DFT results

## gallium nitride (P63mc), wurtzite, (11-20)[0001] shear, all other stress components relaxed
DFT-r2SCAN results
shear modulus (at small strain): 97 GPa

## the gas-phase dissociative ionization e⁻ + ZrCl4(OMe2) → ZrCl4 + Me2O⁺ + 2 e⁻
ωB97M-V//ωB97X-D3(BJ) results
remark: not checked against measurements
thermochemical threshold energy at 0 K: 10.50 eV

## amorphous InGaZnO4 of low density (4.75 g/cm³), In atom (bonded to 5 O; to 6 O without the defect; 2.56 Å from the defect) at an O vacancy (charge +2; the missing O was bonded to 3 In and 1 Ga; nearest metals In at 2.4 Å, In at 2.6 Å, Ga at 2.7 Å, In at 3.0 Å and Zn at 3.6 Å)
DFT-r2SCAN results
remark: not checked against measurements; a learned potential made the glass; the structure isn't a minimum in HSE06; includes a lasting rearrangement of the glass; without the cell's charged background, about 0.2 eV higher per unit of positive charge; with the core hole its sign may differ
initial-state In 1s binding-energy shift (relative to its element's mean in the defect-free film): -0.05 eV
initial-state In 1s binding-energy shift (relative to the same atom without the defect): 0.38 eV

## the reaction AlH3* + ScCl3* → AlH3Cl* + ScCl2* on Al/Sc-terminated Al3Sc(111)
RPBE//rev-vdW-DF2 results
remark: the saddle is only one stage's, and another may be higher; DFT didn't follow the whole path; the top lies below the separated reactants or products
activation barrier from the separately adsorbed reactants: 0.67 eV

## B3 aluminum phosphide, Sn replacing P (SnP)
r2SCAN with HSE06 band edges results
remark: such peaks were too low in GaN; this method missed its lab check on levels
emission peak if radiative (hole capture at charge -1): 1.06 eV

## the aqueous cleavage of the Si-N bond of Si(NH2)2F-NHSiH3 (a cluster model of silicon nitride) by water, 2 further explicit waters, in pure water, associative path
LC-ωPBE-D3(BJ)/SMD//B3LYP-D4 results
remark: this method missed its lab check
Gibbs energy of the fourth intermediate relative to the separated reactants (adduct, 25 °C): 8.4 kJ/mol
Gibbs energy of the fifth transition state relative to the separated reactants (Si-N breaks, 25 °C): 33.9 kJ/mol
Gibbs energy of the product complex relative to the separated reactants (25 °C): -63.4 kJ/mol

## Ge(100)-(2×1), with one H on each dimer atom, band of the wag of CH2 bonded to C and N (mixed with the umbrella of CH3 bonded to C; 3 modes per cell) at the reacting site after the step Ge-H* + Hf(NEtMe)4 → Ge-Hf(NEtMe)3* + HNEtMe, 1.3 nm² cell
r2SCAN+rVV10 results
remark: the product may have lower forms
harmonic wavenumber (intensity-weighted mean): 1373 cm-1

## the reaction Al(N(CH3)3)* → Al* + N(CH3)3* on Al-terminated θ-CuAl2(001)
optB88-vdW//rev-vdW-DF2 results
remark: the same calculation in rev-vdW-DF2 missed its lab check
activation barrier from the adsorbed reactant: 0.41 eV